Simulation summary

r2SCAN + transition-state theory run on interstitial H in amorphous InGaZnO4 (cooled at 270 K/ps), mean over samples (remark: a learned potential made the glass; the activation energy is too high, to judge by measurements) finished: log10 of the defect diffusivity in cm²/s, charge +1, 100 °C = -18.8, log10 of the defect diffusivity in cm²/s, charge +1, 200 °C = -15.1, log10 of the defect diffusivity in cm²/s, charge +1, 300 °C = -12.8, log10 of the defect diffusivity in cm²/s, charge +1, 400 °C = -11.1